Task: estimate the PBEsol on HSE06 geometries result for a lutetium-for-hafnium substitution in monoclinic HfO2 in P21/c, No. 14 (charge 0, spin 1/2, about C1 symmetry, nucleus: O with 3 Hf at 2.04 to 2.16 Å, 2.71 Å from the atom with the most spin) (remark: a lower, rearranged state exists).
Answer: isotropic hyperfine parameter a for ¹⁷O -6.07 MHz, uniaxial hyperfine constant b of the oxygen-17 nucleus (A∥ = a + 2b) -14.5 MHz, ¹⁷O CQ -1.42 MHz and Voronoi spin population of the atom 0.093 electrons